Calculated properties

crystal  functional  theoretical band gap [eV]
CaTi2O4-type iron(II,III) oxide  HSE  1.59